Relaxed structures from a DFT study of an O vacancy near the interface of amorphous Al2O3 on ZnO(11-20)

They can include metastable forms and reference structures, such as a clean host or a free molecule. Learned potentials proposed many of the starting structures, and made any amorphous part.

A periodic cell (Al50O138Zn64), relaxed in r2SCAN:
252
Lattice="11.2082 0 0 0 10.4233 0 0 0 24.4161" pbc="T T T"
Zn 7.525 2.716 0.284
O 3.937 7.185 0.543
O 9.673 1.755 0.606
Zn 3.825 5.181 0.634
O 7.561 10.077 0.617
Zn 9.556 10.22 0.608
Zn 1.855 2.642 0.812
O 1.86 4.646 0.775
O 7.542 4.621 0.751
Zn 1.974 7.935 0.803
O 1.989 9.835 0.828
O 3.776 2.105 0.864
O 9.462 7.304 0.861
Zn 7.625 7.97 0.876
Zn 3.734 0.095 0.951
Zn 9.298 5.271 0.951
O 6.727 2.102 2.225
Zn 6.736 0.144 2.337
Zn 10.337 2.542 2.277
O 4.724 4.668 2.301
Zn 6.628 5.239 2.288
Zn 4.826 7.835 2.278
O 4.878 9.822 2.347
O 1.032 1.989 2.411
Zn 4.882 2.699 2.413
O 10.399 4.545 2.392
O 6.686 7.237 2.428
O 10.378 9.791 2.364
Zn 1.029 10.42 2.38
Zn 1.029 5.252 2.492
O 1.113 7.208 2.473
Zn 10.452 7.834 2.47
O 9.452 1.98 3.942
Zn 7.604 2.691 3.882
O 7.603 9.754 3.923
O 3.917 1.979 3.971
Zn 2.038 2.585 3.997
O 2.037 4.57 4.016
O 7.556 4.666 3.979
Zn 9.449 5.195 4.014
Zn 3.879 5.258 3.97
O 3.959 7.236 3.958
O 9.424 7.179 4.028
O 2.043 9.824 3.998
Zn 3.923 10.409 3.987
Zn 9.456 10.418 3.976
Zn 7.518 7.763 4.142
Zn 2.083 7.854 4.056
Zn 6.715 0.016 5.544
O 6.715 1.975 5.513
O 1.093 1.967 5.61
Zn 4.869 2.649 5.567
Zn 10.426 2.57 5.553
O 4.875 4.628 5.558
O 10.435 4.552 5.591
Zn 1.087 5.188 5.631
Zn 6.689 5.46 5.561
O 1.095 7.169 5.626
Zn 5.07 7.734 5.553
Zn 10.435 7.801 5.602
O 4.879 9.718 5.559
O 10.43 9.781 5.579
Zn 1.085 10.412 5.605
Zn 7.54 7.705 7.004
Zn 7.655 2.607 7.118
O 7.622 4.587 7.091
O 3.964 7.171 7.125
O 7.64 9.69 7.117
Zn 3.923 10.379 7.146
O 3.931 1.942 7.152
O 9.507 1.923 7.183
Zn 2.061 2.567 7.218
O 2.055 4.549 7.221
Zn 3.912 5.192 7.185
Zn 9.506 5.166 7.219
O 9.449 7.147 7.182
Zn 2.083 7.783 7.218
O 2.053 9.76 7.194
Zn 9.493 10.358 7.223
O 6.763 1.902 8.744
Zn 6.714 5.161 8.736
Zn 4.898 2.547 8.758
Zn 10.474 2.513 8.791
O 4.85 4.53 8.791
O 10.457 4.496 8.81
O 1.126 7.124 8.833
O 6.739 7.142 8.766
Zn 10.45 7.746 8.771
Zn 4.868 7.778 8.771
O 4.867 9.749 8.752
O 10.456 9.723 8.828
Zn 6.749 10.335 8.757
Zn 1.107 10.371 8.811
O 1.149 1.932 8.851
Zn 1.113 5.137 8.852
Zn 7.732 2.495 10.341
O 7.676 4.479 10.287
O 7.706 9.673 10.331
Zn 3.899 10.372 10.344
O 9.592 1.821 10.425
O 3.988 1.933 10.376
Zn 3.915 5.131 10.41
O 3.954 7.114 10.386
O 9.564 7.058 10.389
Zn 2.079 7.74 10.438
Zn 7.701 7.707 10.391
O 2.048 9.706 10.385
Zn 2.116 2.541 10.469
O 2.042 4.534 10.474
Zn 9.552 5.065 10.476
Zn 9.583 10.246 10.538
O 4.933 9.729 11.893
O 6.8 1.821 12.009
Zn 10.641 2.359 11.995
Zn 4.896 2.486 12.043
Zn 6.819 5.079 11.965
Zn 4.878 7.738 12.022
Zn 6.824 10.212 12.034
O 1.316 1.783 12.128
O 10.532 4.338 12.061
O 4.915 4.508 12.05
Zn 10.466 7.602 12.053
Zn 1.205 10.232 12.13
Zn 1.161 5.089 12.211
O 6.734 7.063 12.187
O 1.226 7.151 12.216
O 10.532 9.587 12.19
O 8.014 4.119 13.102
O 9.219 6.5 13.168
O 8.08 9.252 13.157
O 2.674 9.408 13.192
O 9.31 1.527 13.403
O 3.745 1.603 13.361
Al 7.76 2.435 13.401
O 2.486 4.169 13.361
O 3.766 6.777 13.376
Al 7.85 7.552 13.545
Al 4.167 10.316 13.481
Al 9.661 4.818 13.628
Al 4.026 5.019 13.557
Al 2.3 7.754 13.565
Al 2.19 2.401 13.735
Al 9.595 9.935 13.889
O 0.577 2.875 14.345
O 0.211 5.543 14.335
O 5.544 9.97 14.44
O 11.101 0.261 14.601
Al 10.398 1.95 14.834
O 6.796 1.997 14.802
O 4.923 4.223 14.835
O 9.944 8.332 14.814
O 9.518 3.71 15.069
Al 11.151 7.068 15.143
O 1.371 8.117 15.078
Al 1.276 4.346 15.3
O 7.518 7.325 15.305
Al 6.79 0.264 15.372
O 8.554 10.375 15.506
O 2.428 0.366 15.726
O 2.732 5.553 15.701
Al 0.991 9.855 15.706
O 2.514 2.991 15.768
Al 6.164 3.22 15.934
Al 3.786 4.156 16.238
O 6.865 4.86 16.247
O 4.97 7.712 16.326
Al 8.971 7.814 16.253
Al 6.309 6.535 16.412
O 10.13 1.825 16.599
O 10.298 6.665 16.634
Al 9.959 3.583 16.779
Al 3.165 1.512 16.856
O 4.657 2.682 16.908
O 0.351 4.376 16.871
Al 3.434 6.745 16.977
O 6.333 0.077 17.06
Al 9.446 0.191 17.083
O 11.089 9.738 17.207
O 7.273 2.751 17.348
O 4.534 5.367 17.467
Al 5.024 9.131 17.623
O 1.724 6.826 17.735
O 8.696 8.796 17.671
O 3.938 0.076 17.861
Al 7.414 4.58 17.913
Al 0.174 5.921 17.982
O 7.19 6.587 17.998
O 9.183 4.438 18.149
Al 7.017 1.265 18.226
O 2.153 1.624 18.441
O 3.875 7.897 18.412
O 8.672 0.744 18.621
O 2.77 4.176 18.902
Al 7.584 8.089 18.873
Al 11.103 9.049 18.866
Al 4.496 4.514 19.046
Al 1.318 3.068 19.123
O 10.681 7.325 19.131
O 6.141 9.111 19.146
Al 2.831 0.161 19.202
O 6.253 4.18 19.235
Al 2.356 7.668 19.154
O 1.632 9.264 19.312
O 10.861 2.397 19.378
O 0.374 4.766 19.405
Al 9.96 3.962 19.747
O 6.283 1.482 19.92
Al 9.676 1.274 20.092
O 10.384 9.963 20.206
O 8.636 2.79 20.319
Al 6.96 3.144 20.522
O 2.175 6.663 20.505
O 8.147 7.738 20.504
Al 5.725 10.262 20.452
Al 2.326 4.826 20.693
Al 9.798 6.973 20.65
O 3.917 10.318 20.667
O 4.192 4.755 20.799
O 1.757 3.062 20.898
O 9.471 5.243 20.916
O 6.871 4.392 21.813
O 11.027 7.642 21.785
O 6.636 9.661 21.853
O 1.38 0.178 22.047
O 10.132 1.193 21.987
Al 10.873 9.948 21.972
Al 5.283 5.097 22.123
Al 7.101 7.797 22.135
Al 1.645 1.985 22.228
O 5.455 6.858 22.17
Al 1.601 7.115 22.162
O 1.83 5.294 22.389
Al 3.14 10.127 22.351
Al 8.643 4.953 22.511
O 2.932 8.289 22.554
O 3.301 1.593 22.738
O 8.472 6.799 22.799
O 8.775 3.319 23.137
Al 10.112 2.284 23.389
Al 4.576 7.939 23.433
O 0.671 2.779 23.522
O 4.623 4.188 23.521
O 10.158 9.237 23.455
O 10.297 5.337 23.615
Al 10.215 7.376 23.571
O 4.515 9.825 23.593
Al 6.36 10.176 23.627
O 6.124 1.588 23.654
Al 4.554 2.411 23.691
Al 0.84 5.107 23.796
O 6.394 8.261 23.839
O 0.87 7.01 23.938

A periodic cell (Al50O138Zn64, charge +1, net moment 1 μB), relaxed in r2SCAN:
252
Lattice="11.2082 0 0 0 10.4233 0 0 0 24.4161" pbc="T T T"
Zn 7.499 2.734 0.245
O 3.93 7.186 0.526
O 9.686 1.751 0.602
Zn 3.811 5.183 0.608
O 7.555 10.068 0.6
Zn 9.552 10.222 0.594
O 7.535 4.628 0.741
Zn 1.85 2.637 0.797
O 1.856 4.638 0.764
Zn 1.97 7.936 0.764
Zn 7.631 7.944 0.797
O 1.987 9.832 0.841
Zn 3.731 0.099 0.927
O 3.771 2.107 0.857
Zn 9.299 5.257 0.932
O 9.461 7.295 0.861
O 6.714 2.119 2.214
Zn 4.807 7.851 2.234
Zn 6.721 0.167 2.292
Zn 10.338 2.551 2.26
O 4.711 4.682 2.292
Zn 6.608 5.241 2.26
O 4.872 9.833 2.343
Zn 1.021 0.006 2.373
O 1.03 1.994 2.406
Zn 4.868 2.713 2.395
O 10.396 4.55 2.386
O 6.667 7.242 2.38
Zn 10.48 7.84 2.433
O 10.368 9.793 2.366
Zn 1.029 5.25 2.467
O 1.118 7.205 2.453
O 9.464 2.009 3.946
Zn 7.612 2.672 3.854
O 7.571 4.671 3.942
Zn 3.853 5.259 3.947
O 3.932 7.24 3.918
Zn 7.66 7.88 3.895
O 7.605 9.826 3.916
Zn 3.903 0.021 3.955
Zn 9.485 0.036 3.977
O 3.904 2.003 3.962
Zn 2.019 2.601 3.992
O 2.016 4.583 4.015
Zn 9.467 5.198 4.005
O 9.461 7.188 4.031
Zn 2.044 7.871 4.03
O 2.034 9.836 4.003
O 6.714 2.019 5.522
Zn 4.803 7.839 5.548
Zn 1.089 0.007 5.616
Zn 6.712 0.044 5.55
O 1.093 1.982 5.617
Zn 4.835 2.625 5.572
Zn 10.434 2.598 5.56
O 4.819 4.628 5.56
O 10.428 4.578 5.599
Zn 1.086 5.206 5.635
Zn 6.677 5.161 5.563
O 1.11 7.188 5.632
Zn 10.455 7.827 5.612
O 4.864 9.783 5.56
O 10.425 9.801 5.588
O 7.636 4.597 7.14
O 7.644 9.758 7.139
O 3.922 1.969 7.173
O 9.522 1.956 7.195
Zn 2.045 2.585 7.236
Zn 7.665 2.594 7.154
O 2.038 4.565 7.23
Zn 3.89 5.195 7.215
Zn 9.529 5.169 7.246
O 3.95 7.178 7.162
O 9.504 7.155 7.208
O 2.048 9.771 7.205
Zn 3.907 10.416 7.18
Zn 9.525 10.404 7.241
Zn 2.053 7.798 7.253
Zn 7.698 7.832 7.312
O 6.758 1.932 8.77
Zn 10.479 2.528 8.828
Zn 4.889 2.568 8.787
O 4.846 4.549 8.802
O 10.457 4.51 8.836
Zn 6.707 5.163 8.785
O 6.728 7.146 8.84
Zn 4.856 7.798 8.814
Zn 10.486 7.76 8.833
O 10.454 9.733 8.84
O 4.867 9.763 8.758
Zn 1.107 10.387 8.837
Zn 6.734 10.379 8.811
O 1.152 1.942 8.867
Zn 1.115 5.137 8.883
O 1.14 7.125 8.863
O 7.678 4.487 10.315
O 7.702 9.678 10.347
O 9.593 1.823 10.441
O 3.989 1.938 10.393
Zn 7.738 2.507 10.38
Zn 3.913 5.134 10.441
O 3.956 7.115 10.41
O 9.557 7.068 10.408
O 2.048 9.708 10.396
Zn 3.894 10.38 10.367
Zn 2.116 2.541 10.503
O 2.046 4.532 10.49
Zn 9.552 5.074 10.513
Zn 2.084 7.745 10.48
Zn 7.695 7.716 10.496
Zn 9.58 10.251 10.567
O 4.932 9.727 11.897
O 6.801 1.82 12.025
Zn 10.647 2.355 12.023
Zn 6.815 5.075 12.004
O 1.319 1.776 12.147
Zn 4.898 2.486 12.071
O 10.534 4.334 12.076
O 4.915 4.507 12.066
Zn 10.466 7.598 12.086
Zn 4.872 7.742 12.057
Zn 6.817 10.215 12.073
Zn 1.161 5.082 12.237
O 1.224 7.144 12.233
O 6.728 7.061 12.217
O 10.537 9.582 12.198
Zn 1.206 10.231 12.156
O 8.02 4.112 13.115
O 9.212 6.488 13.171
O 8.093 9.239 13.152
O 2.68 9.395 13.196
O 9.312 1.52 13.412
O 3.748 1.597 13.373
Al 7.764 2.431 13.421
O 2.487 4.159 13.367
O 3.763 6.771 13.391
Al 4.166 10.311 13.495
Al 9.664 4.812 13.648
Al 4.02 5.014 13.575
Al 7.855 7.547 13.574
Al 2.298 7.747 13.584
Al 2.196 2.392 13.772
Al 9.596 9.928 13.904
O 0.208 5.54 14.349
O 0.572 2.872 14.354
O 5.566 9.962 14.423
O 11.104 0.253 14.606
Al 10.397 1.942 14.847
O 6.791 1.994 14.813
O 4.924 4.218 14.845
O 9.935 8.317 14.824
O 9.516 3.702 15.083
O 1.37 8.116 15.091
Al 11.153 7.065 15.164
Al 1.27 4.339 15.313
O 7.511 7.319 15.32
Al 6.791 0.262 15.378
O 8.554 10.373 15.506
O 2.436 0.368 15.708
O 2.727 5.545 15.704
Al 0.996 9.856 15.714
O 2.518 2.983 15.76
Al 6.165 3.22 15.945
Al 3.783 4.153 16.247
O 6.868 4.858 16.251
O 4.962 7.714 16.322
Al 8.964 7.793 16.271
Al 6.293 6.527 16.422
O 10.131 1.813 16.608
O 10.295 6.65 16.645
Al 9.956 3.569 16.794
Al 3.169 1.506 16.855
O 4.655 2.684 16.922
O 0.355 4.358 16.89
Al 3.43 6.745 16.977
O 6.328 0.075 17.06
Al 9.443 0.18 17.088
O 11.092 9.734 17.21
O 7.278 2.751 17.353
O 4.543 5.375 17.461
Al 5.019 9.127 17.621
O 1.72 6.824 17.733
O 8.7 8.796 17.676
O 3.932 0.071 17.856
Al 7.418 4.583 17.917
Al 0.174 5.914 17.991
O 7.193 6.589 17.998
Al 7.014 1.264 18.225
O 9.186 4.44 18.159
O 2.143 1.616 18.426
O 3.872 7.896 18.411
O 8.666 0.739 18.623
O 2.765 4.172 18.872
Al 7.58 8.093 18.873
Al 11.1 9.047 18.868
Al 4.493 4.506 19.035
Al 1.313 3.062 19.102
O 10.681 7.323 19.13
O 6.135 9.11 19.145
Al 2.824 0.16 19.195
O 6.251 4.184 19.233
Al 2.353 7.669 19.151
O 1.627 9.263 19.315
O 10.854 2.398 19.372
O 0.38 4.767 19.423
Al 9.958 3.961 19.754
O 6.276 1.484 19.916
Al 9.67 1.272 20.087
O 10.379 9.961 20.208
O 8.633 2.788 20.326
Al 5.716 10.266 20.443
Al 6.955 3.142 20.515
O 2.171 6.663 20.499
O 8.143 7.735 20.505
Al 9.795 6.97 20.64
Al 2.305 4.823 20.667
O 3.909 10.322 20.663
O 4.176 4.746 20.784
O 1.758 3.052 20.877
O 9.46 5.244 20.916
O 6.861 4.389 21.811
O 11.016 7.63 21.784
O 6.629 9.663 21.842
O 1.369 0.182 22.05
O 10.127 1.193 21.989
Al 10.866 9.949 21.971
Al 5.268 5.096 22.102
Al 7.089 7.795 22.114
Al 1.634 1.99 22.214
O 5.442 6.857 22.151
Al 1.591 7.104 22.152
Al 3.126 10.13 22.337
O 1.822 5.283 22.373
Al 8.622 4.953 22.501
O 2.915 8.289 22.551
O 3.286 1.595 22.737
O 8.449 6.797 22.812
O 8.763 3.32 23.141
Al 10.105 2.288 23.382
Al 4.561 7.938 23.407
O 0.663 2.807 23.508
O 4.618 4.19 23.512
O 10.158 9.229 23.456
O 10.287 5.332 23.605
Al 10.215 7.364 23.558
O 4.502 9.828 23.581
Al 6.349 10.177 23.608
O 6.112 1.588 23.651
Al 4.542 2.415 23.676
Al 0.83 5.073 23.772
O 6.371 8.263 23.82
O 0.863 6.991 23.931

A periodic cell (Al50O138Zn64, charge +2), relaxed in r2SCAN:
252
Lattice="11.2082 0 0 0 10.4233 0 0 0 24.4161" pbc="T T T"
Zn 7.465 2.751 0.199
O 3.935 7.179 0.507
O 9.715 1.73 0.592
Zn 3.806 5.179 0.581
O 7.556 10.048 0.572
Zn 9.55 10.21 0.57
O 1.861 4.619 0.743
O 7.53 4.631 0.733
Zn 1.981 7.928 0.711
Zn 7.641 7.889 0.697
O 3.773 2.1 0.842
Zn 1.852 2.621 0.772
O 9.466 7.274 0.85
O 1.992 9.818 0.845
Zn 3.733 0.095 0.894
Zn 9.307 5.229 0.905
Zn 6.711 0.178 2.236
O 6.704 2.123 2.186
Zn 10.35 2.551 2.232
Zn 6.604 5.241 2.247
Zn 4.806 7.857 2.197
O 4.709 4.694 2.281
O 6.671 7.246 2.339
O 4.874 9.833 2.328
Zn 1.016 0.005 2.357
O 1.038 1.988 2.393
Zn 4.861 2.726 2.367
O 10.4 4.545 2.374
Zn 1.04 5.229 2.436
O 1.138 7.183 2.414
Zn 10.527 7.829 2.379
O 10.364 9.778 2.36
Zn 7.846 8.011 3.594
Zn 7.638 2.634 3.797
Zn 3.891 0.049 3.907
O 3.896 2.017 3.938
O 9.489 2.023 3.939
O 7.587 4.652 3.913
Zn 3.849 5.255 3.934
O 3.916 7.242 3.886
O 7.614 9.88 3.9
Zn 9.524 0.064 3.971
Zn 2.006 2.611 3.978
O 2.011 4.59 4.008
Zn 9.479 5.196 3.988
O 9.499 7.191 4.013
Zn 2 7.871 3.988
O 2.036 9.833 4
Zn 6.72 0.061 5.548
O 6.719 2.064 5.52
Zn 4.435 7.985 5.548
Zn 1.101 0.014 5.615
O 1.102 1.987 5.612
Zn 4.791 2.583 5.567
Zn 10.448 2.618 5.559
O 4.796 4.612 5.555
O 10.425 4.597 5.596
Zn 6.688 4.753 5.563
Zn 1.089 5.213 5.63
O 1.123 7.199 5.629
Zn 10.464 7.836 5.612
O 4.852 9.841 5.554
O 10.432 9.806 5.584
O 7.651 9.795 7.148
Zn 3.894 0.025 7.216
Zn 9.56 0.004 7.241
O 3.914 1.986 7.191
O 9.549 1.966 7.196
Zn 2.03 2.596 7.245
Zn 7.691 2.551 7.198
O 2.032 4.574 7.226
O 7.656 4.574 7.174
Zn 3.886 5.188 7.22
O 3.938 7.179 7.183
O 9.542 7.16 7.224
O 2.05 9.767 7.205
Zn 9.543 5.168 7.258
Zn 2.015 7.797 7.287
Zn 7.879 7.969 7.637
O 6.753 1.94 8.792
Zn 4.886 2.585 8.809
O 10.46 4.511 8.847
O 4.85 4.562 8.799
Zn 6.713 5.16 8.808
Zn 4.855 7.802 8.841
O 10.453 9.723 8.84
O 4.866 9.761 8.757
O 1.156 1.939 8.873
Zn 10.488 2.533 8.854
Zn 1.122 5.119 8.899
O 1.157 7.107 8.891
O 6.726 7.144 8.887
Zn 10.529 7.754 8.883
Zn 1.108 10.388 8.851
Zn 6.716 10.403 8.85
O 7.682 4.484 10.328
O 7.704 9.66 10.345
O 9.594 1.811 10.444
O 3.994 1.929 10.398
Zn 7.745 2.507 10.411
O 3.963 7.104 10.42
O 9.55 7.063 10.415
O 2.049 9.696 10.396
Zn 3.889 10.375 10.382
Zn 2.121 2.529 10.523
O 2.055 4.517 10.493
Zn 3.917 5.125 10.457
Zn 9.554 5.067 10.534
Zn 2.098 7.737 10.514
Zn 7.69 7.705 10.587
Zn 9.58 10.241 10.583
O 4.933 9.709 11.89
O 6.805 1.802 12.033
Zn 10.653 2.337 12.037
Zn 6.816 5.056 12.028
Zn 4.903 2.472 12.086
O 10.542 4.316 12.079
O 4.92 4.491 12.068
Zn 10.47 7.581 12.106
Zn 4.869 7.73 12.08
Zn 6.812 10.202 12.102
O 1.323 1.755 12.152
Zn 1.165 5.062 12.248
O 6.721 7.04 12.247
O 1.224 7.124 12.241
O 10.546 9.563 12.195
Zn 1.21 10.215 12.172
O 8.031 4.088 13.113
O 8.109 9.21 13.134
O 9.21 6.462 13.165
O 2.688 9.368 13.191
O 9.317 1.499 13.41
O 3.752 1.576 13.373
Al 7.772 2.412 13.431
O 2.493 4.134 13.359
O 3.762 6.75 13.393
Al 4.168 10.292 13.499
Al 4.019 4.995 13.58
Al 7.865 7.528 13.594
Al 2.3 7.725 13.594
Al 9.671 4.791 13.656
Al 2.204 2.372 13.789
Al 9.6 9.907 13.908
O 0.573 2.855 14.353
O 0.208 5.522 14.354
O 5.593 9.945 14.393
O 11.111 0.231 14.601
Al 10.401 1.92 14.849
O 6.791 1.979 14.815
O 4.927 4.2 14.844
O 9.927 8.288 14.823
O 9.518 3.679 15.087
O 1.37 8.101 15.095
Al 11.156 7.048 15.172
Al 1.268 4.319 15.319
O 7.506 7.302 15.328
Al 6.797 0.248 15.375
O 8.557 10.357 15.495
O 2.449 0.356 15.686
O 2.526 2.964 15.748
O 2.725 5.527 15.698
Al 1.005 9.844 15.715
Al 6.169 3.209 15.946
Al 3.785 4.14 16.247
O 6.874 4.846 16.245
O 4.957 7.706 16.308
Al 8.961 7.76 16.28
Al 6.279 6.507 16.425
O 10.135 1.788 16.608
O 10.295 6.623 16.646
Al 3.175 1.491 16.846
Al 9.956 3.543 16.799
O 4.658 2.676 16.928
O 0.36 4.328 16.9
Al 3.428 6.735 16.968
O 6.327 0.062 17.052
Al 9.443 0.156 17.083
O 11.098 9.718 17.203
O 7.287 2.74 17.349
O 4.555 5.371 17.446
Al 5.018 9.113 17.611
O 1.72 6.811 17.724
O 8.707 8.785 17.671
O 3.933 0.059 17.846
Al 7.426 4.576 17.911
Al 0.178 5.897 17.99
O 7.2 6.58 17.99
Al 7.015 1.252 18.215
O 9.192 4.429 18.158
O 2.137 1.6 18.404
O 3.873 7.885 18.401
O 8.664 0.723 18.617
O 2.765 4.16 18.838
Al 7.58 8.085 18.864
Al 11.104 9.037 18.861
Al 4.495 4.486 19.015
Al 1.31 3.049 19.073
O 10.686 7.312 19.119
Al 2.354 7.66 19.14
O 6.134 9.097 19.135
Al 2.821 0.15 19.182
O 6.255 4.177 19.223
O 1.628 9.253 19.311
O 10.851 2.388 19.357
O 0.387 4.759 19.43
Al 9.96 3.949 19.752
O 6.273 1.476 19.903
Al 9.668 1.261 20.073
O 10.378 9.95 20.202
O 8.635 2.776 20.327
Al 5.71 10.259 20.424
Al 6.954 3.13 20.498
O 2.176 6.652 20.485
O 8.145 7.721 20.496
Al 2.296 4.809 20.636
Al 9.797 6.955 20.619
O 3.904 10.315 20.651
O 1.763 3.034 20.848
O 4.169 4.723 20.763
O 9.452 5.235 20.908
O 6.856 4.373 21.802
O 11.011 7.602 21.773
O 6.627 9.655 21.822
O 1.362 0.176 22.044
O 10.125 1.185 21.984
Al 10.863 9.943 21.962
Al 5.26 5.084 22.075
O 5.433 6.846 22.123
Al 1.588 7.081 22.133
Al 7.081 7.783 22.082
Al 1.627 1.985 22.19
O 1.823 5.262 22.35
Al 3.118 10.123 22.317
Al 8.606 4.944 22.484
O 2.902 8.279 22.543
O 3.275 1.589 22.728
O 8.427 6.785 22.819
O 8.756 3.315 23.146
Al 10.102 2.281 23.371
Al 4.552 7.928 23.376
O 10.165 9.207 23.446
O 0.659 2.823 23.485
O 4.62 4.184 23.498
Al 10.225 7.341 23.535
O 6.104 1.58 23.636
O 10.284 5.319 23.585
O 4.495 9.821 23.56
Al 6.344 10.168 23.579
Al 4.534 2.41 23.654
Al 0.828 5.03 23.741
O 6.352 8.257 23.789
O 0.865 6.963 23.915
